Formula	Functional	Remark	top zone-centre optical mode [1/cm]
Sr₂ErRuO₆ double perovskite	DFT-r2SCAN	without LO-TO splitting	770